Simulation summary

Q: What does PBEsol give for NbNi2Si2 in I4/mmm, tetragonal?
A: The DOS near E_F (about ±0.2 eV) is 0.592 states/eV per atom, the G_H is 87.83 GPa, the Hill Young's modulus E_H is 231.1 GPa, the elastic modulus C11 is 285.6 GPa, the elastic modulus C12 is 164.3 GPa and the elastic modulus C13 is 163.2 GPa.

Task: estimate the PBEsol result for ScRhPt2 in P4/mmm.
Answer: DOS near E_F (about ±0.2 eV) 0.800 states/eV per atom, average v_F 4.323 10⁵ m/s, G_H 117.5 GPa, Hill Young's modulus E_H 300.1 GPa, elastic modulus C11 337.7 GPa and elastic modulus C12 168.6 GPa

Task: estimate the mBEEF result for TiFeNiAl in F-43m, cubic ((001) biaxial strain, ε_∥ = +4.5%, ε_⊥ = 0).
Answer: DOS near E_F (about ±0.2 eV) 0.371 states/eV per atom, average v_F 3.692 10⁵ m/s, near-E_F spin polarization 78.86 %, highest spin moment of any atom 1.391 μ_B, strain energy per atom 50.16 meV atom⁻¹ and mean biaxial stress (tension positive) 13.88 GPa

Task: estimate the r2SCAN result for IrZnIn2 in P6_3/mmc, hexagonal.
Answer: DOS near E_F (about ±0.2 eV) 0.214 states/eV per atom

Q: What does PBEsol give for Heusler MnFe2Si (+1.2% [110]/[001] shear strain)?
A: The DOS near E_F (about ±0.2 eV) is 0.996 states/eV per atom, the average v_F is 1.347 10⁵ m/s, the near-E_F spin polarization is 98.12 %, the highest spin moment of any atom is 2.409 μ_B, the strain energy per atom is 0.876 meV atom⁻¹ and the shear component of the stress tensor is 2.224 GPa.

Task: estimate the SCAN result for LiNi in R-3m, rhombohedral (remark: doubtful: the average over energy may be far from the value at the Fermi level itself, and can even change the other way).
Answer: DOS near E_F (about ±0.2 eV) 0.839 states/eV per atom

Q: What does HSE06 give for Rh3Si in I4/mcm, tetragonal?
A: The DOS near E_F (about ±0.2 eV) is 0.589 states/eV per atom.

Task: estimate the PBEsol result for Ru3Rh in Pmm2, orthorhombic.
Answer: DOS near E_F (about ±0.2 eV) 0.870 states/eV per atom, average v_F 5.173 10⁵ m/s, unscreened plasma energy averaged over polarisation directions 7.516 eV and mean ρ_0 × λ over crystal directions 5.267 10⁻¹⁶ Ω m²

Task: estimate the AM05 result for ScCd2 in P6/mmm, hexagonal.
Answer: DOS near E_F (about ±0.2 eV) 0.776 states/eV per atom, average v_F 4.722 10⁵ m/s, unscreened plasma energy averaged over polarisation directions 5.246 eV, ω_p (basal plane) 4.328 eV, Drude plasma energy ħω_p along the c axis 6.716 eV and mean ρ_0 × λ over crystal directions 10.30 10⁻¹⁶ Ω m²

Q: What does LDA give for Ti2Si in P4/nmm?
A: The DOS near E_F (about ±0.2 eV) is 0.849 states/eV per atom and the ΔE relative to P-62m is 35.79 meV atom⁻¹.

Task: estimate the LDA result for Hf2ZrSe4Te2 in P3m1, trigonal.
Answer: DOS near E_F (about ±0.2 eV) 0.209 states/eV per atom

Q: What does PBEsol give for Pb4Bi2O in I4/mmm, tetragonal?
A: The DOS near E_F (about ±0.2 eV) is 0.244 states/eV per atom, the G_H is 13.53 GPa, the Hill Young's modulus E_H is 37.34 GPa, the elastic modulus C11 is 91.77 GPa, the elastic modulus C12 is 31.58 GPa and the elastic modulus C13 is 29.80 GPa.

Q: What does r2SCAN give for NbIr5Al4 in P4/mmm, tetragonal?
A: The DOS near E_F (about ±0.2 eV) is 0.193 states/eV per atom.

Task: estimate the r2SCAN-L result for L12 Ni3Ge (uniaxial [111] strain of -0.8%).
Answer: DOS near E_F (about ±0.2 eV) 0.614 states/eV per atom, average v_F 1.436 10⁵ m/s, strain energy per atom 0.736 meV atom⁻¹ and uniaxial normal stress (compression negative) -2.272 GPa

Task: estimate the LAK result for Ta3Rh5 in Cmmm, orthorhombic.
Answer: DOS near E_F (about ±0.2 eV) 0.638 states/eV per atom

Q: What does LDA (VWN) give for MgScRuCu in F-43m, cubic?
A: The DOS near E_F (about ±0.2 eV) is 0.323 states/eV per atom and the average v_F is 3.931 10⁵ m/s.

Q: What does r2SCAN give for Hf2BC in Amm2?
A: The DOS near E_F (about ±0.2 eV) is 0.277 states/eV per atom and the average v_F is 5.938 10⁵ m/s.

Q: What does HSE06 give for MgCu2VTe4 in I-42m, tetragonal (in the MgCu2SnTe4 lattice)?
A: The DOS near E_F (about ±0.2 eV) is 0.337 states/eV per atom, the near-E_F spin polarization is 85.65 % and the highest spin moment of any atom is 2.078 μ_B.

Task: estimate the N12 result for HfCuPd3Zn in R3m, rhombohedral (in the HfMn3CuZn lattice).
Answer: DOS near E_F (about ±0.2 eV) 0.465 states/eV per atom

Task: estimate the LDA result for BaCa2La in P4/mmm, tetragonal.
Answer: DOS near E_F (about ±0.2 eV) 1.346 states/eV per atom and average v_F 2.095 10⁵ m/s

Q: What does rev-vdW-DF2 give for TaNi6Cd in P4/mmm (on the lattice of TaNi6In)?
A: The DOS near E_F (about ±0.2 eV) is 0.890 states/eV per atom.

Task: estimate the HSEsol result for Sn4PbGeSi2 in Cm, monoclinic ((001) biaxial strain, ε_∥ = +3%, ε_⊥ = 0).
Answer: DOS near E_F (about ±0.2 eV) 0.044 states/eV per atom, strain energy per atom 19.62 meV atom⁻¹ and mean biaxial stress (tension positive) 3.382 GPa

Q: What does r2SCAN+rVV10 give for TiSn2Se6 in C2/m, monoclinic ((001) biaxial strain, ε_∥ = -3%, ε_⊥ = 0)?
A: The DOS near E_F (about ±0.2 eV) is 0.163 states/eV per atom.

Task: estimate the LDA result for HfZrCu in P4/mmm, tetragonal (remark: doubtful: the average over energy may be far from the value at the Fermi level itself, and can even change the other way).
Answer: DOS near E_F (about ±0.2 eV) 0.556 states/eV per atom